## AgAlSSe [R3m]
revPBE+D3(BJ) results
remark: without LO-TO splitting
highest phonon wavenumber at q = 0 (without LO–TO splitting): 546 cm^-1